Calculated properties

Compound & System & Method & Remark & Result \\
\hline
breaking of the Si-N bond of the SiN_x model cluster Si(NH2)F2-N(SiH3)2 by the H3PO4/H3O⁺ pair in water & 3 more waters included explicitly, 1 mol dm⁻³ etchant with its components already associated, proceeds associatively & ωB97M-V/SMD//B3LYP-D4 & this method missed its lab check & Gibbs energy of the fourth intermediate relative to the separated reactants (adduct, 25 °C) -52.6 kJ/mol; Gibbs energy of the fifth transition state relative to the separated reactants (Si-N breaks, 25 °C) -20.2 kJ/mol; Gibbs energy of the product complex relative to the separated reactants (25 °C) -58.2 kJ/mol \\
hydrolytic Si–N scission mediated by aqueous H3PO4 in a SiF3-NHSiF3 cluster representing silicon nitride & 3 additional explicit water molecules, 1 M etchant, associative mechanism & ωB97M-V/C-PCM//B3LYP-D4 & this method missed its lab check & Gibbs energy of the fourth intermediate relative to the separated reactants (adduct, 25 °C) -2.8 kJ/mol; Gibbs energy of the fifth transition state relative to the separated reactants (Si-O breaks and H transfer, 25 °C) 30.4 kJ/mol; Gibbs energy of the fifth intermediate relative to the separated reactants (adduct, 25 °C) 10.0 kJ/mol; Gibbs energy of the sixth transition state relative to the separated reactants (Si-N breaks, 25 °C) 11.2 kJ/mol; Gibbs energy of the product complex relative to the separated reactants (25 °C) -19.1 kJ/mol \\
acidic Ge–N hydrolysis of GeF3-NHGe(OH)3 (oxidized Ge nitride surface cluster) with H3O⁺(aq) & 3 additional explicit water molecules, 1 M etchant, associative mechanism & ωB97M-V/SMD//B3LYP-D4 & this method missed its lab check; probably too high, as the hydronium must stay beside the bond & Gibbs energy of the fourth intermediate relative to the separated reactants (adduct, 25 °C) -39.2 kJ/mol; Gibbs energy of the fifth transition state relative to the separated reactants (Ge-N breaks, 25 °C) 13.5 kJ/mol; Gibbs energy of the product complex relative to the separated reactants (25 °C) -38.1 kJ/mol \\
Si-N bond breaking by acid hydrolysis (H3O⁺ in water, Si3N4 cluster model Si(NH2)2(OH)-NHSiH3) & 4 additional explicit water molecules, 1 M etchant, associative mechanism & r2SCAN-D4/SMD//B3LYP-D4 & this method missed its lab check & Gibbs energy of the fourth intermediate relative to the separated reactants (adduct, 25 °C) -38.4 kJ/mol; Gibbs energy of the fifth transition state relative to the separated reactants (3 H transfers, 25 °C) -23.4 kJ/mol; Gibbs energy of the fifth intermediate relative to the separated reactants (adduct, 25 °C) -76.4 kJ/mol; Gibbs energy of the sixth transition state relative to the separated reactants (Si-N breaks, 25 °C) -51.1 kJ/mol; Gibbs energy of the product complex relative to the separated reactants (25 °C) -116.6 kJ/mol \\
aqueous Si(OH)F2-OSiH3 + F⁻ reaction (Si–O cleavage, SiO2 cluster model) & 4 additional explicit water molecules, 1 M etchant, associative mechanism & ωB97M-V/C-PCM//B3LYP-D4 & this method missed its lab check & Gibbs energy of the fourth intermediate relative to the separated reactants (adduct, 25 °C) 20.4 kJ/mol; Gibbs energy of the fifth transition state relative to the separated reactants (Si-O breaks, 25 °C) 23.2 kJ/mol; Gibbs energy of the product complex relative to the separated reactants (25 °C) -11.9 kJ/mol \\
breaking of the Si-N bond of the SiN_x model cluster Si(NH2)2(OH)-NH2 by the H3PO4/H3O⁺ pair in water & 3 more waters included explicitly, 1 mol dm⁻³ etchant with its components already associated, proceeds associatively & ωB97M-V/SMD//B3LYP-D4 & this method missed its lab check & Gibbs energy of the fourth intermediate relative to the separated reactants (adduct, 25 °C) -141.0 kJ/mol; Gibbs energy of the fifth transition state relative to the separated reactants (Si-N breaks, 25 °C) -101.0 kJ/mol; Gibbs energy of the product complex relative to the separated reactants (25 °C) -178.5 kJ/mol \\
the aqueous cleavage of the Si-O bond of Si(OH)3-OAl(OH)3⁻ (a cluster model of a silicate of Al) by HF with H3O⁺ & 3 further explicit waters, etchant at 1 mol/L, its parts already together, associative path & ωB97M-V/SMD//B3LYP-D4 & this method missed its lab check; includes the metal's uptake of water; the metal may hold too few waters; forms with a further bridge, which can be much lower, were left out & Gibbs energy of the fourth intermediate relative to the separated reactants (adduct, 25 °C) -26.9 kJ/mol; Gibbs energy of the product complex relative to the separated reactants (25 °C) -36.7 kJ/mol \\
aqueous-phase Si–N bond breaking by H3PO4 in silicon nitride modeled by the Si(NH2)2(OH)-NHSiH3 cluster & 4 additional explicit water molecules, 1 M etchant, associative mechanism & ωB97M-V/SMD//B3LYP-D4 & this method missed its lab check & Gibbs energy of the fourth intermediate relative to the separated reactants (adduct, 25 °C) -43.2 kJ/mol; Gibbs energy of the fifth transition state relative to the separated reactants (2 H transfers, 25 °C) -25.5 kJ/mol; Gibbs energy of the fifth intermediate relative to the separated reactants (adduct, 25 °C) -77.0 kJ/mol; Gibbs energy of the sixth transition state relative to the separated reactants (Si-N breaks, 25 °C) -51.9 kJ/mol; Gibbs energy of the product complex relative to the separated reactants (25 °C) -98.0 kJ/mol \\